Computed values

monoclinic Ga2O3, In_Ga–Zn_Ga, charge 0, spin 1/2, on the Ga site with 4 O at a mean 1.84 Å and the Ga site with 6 O at a mean 2.00 Å, about Cs symmetry, nucleus: Zn with 4 O at 1.88 to 2.02 Å, part of the defect, 2.02 Å from the atom with the most spin
functional: PBEsol on HSE06 geometries
remark: the isotropic part lacks core polarization
isotropic hyperfine coupling constant of ⁶⁷Zn: -18.6 MHz
Zn-67 anisotropic HFCC A_dip (A∥ = A_iso + 2A_dip): 5.27 MHz

Ru(dmpd)2 adsorbed on Ru(0001) precovered with 3.8 NH per nm², 1.59 nm² cell, dmpd: 2,4-dimethylpentadienyl
functional: rev-vdW-DF2
r_max(C–H), adsorbate-internal bonds: 1.16 Å